compound  symmetry  system  method  remark  ΔE$_{sub}$ [eV]
ordered Hf$_{0.5}$Zr$_{0.5}$C  No. 166  Cl-for-C substitution, 1 of 32 replaced  r2SCAN  doubtful  0.44